* Ga2Pd4HfSc (No. 187), neutral interstitial O atom (O_{i}), relative to the pure elements, supercell of 32 atoms: DFT (PBEsol) defect formation energy -2.62 eV
* CuMgS2 (No. 156): DFT-LDA density of states within about 0.2 eV of the Fermi level 0.638 states/eV per atom, mean Fermi velocity 2.937 10⁵ m/s